gold tin selenide (AuSn$_3$Se$_2$) in I4/mmm, #139; r²SCAN+rVV10; elastic shear modulus 26 GPa; modulus of elasticity 68 GPa
Ba$_3$Sb$_2$P in P$\bar{6}$2m, #189; HSE06; net magnetic moment μ 0.00 μB per atom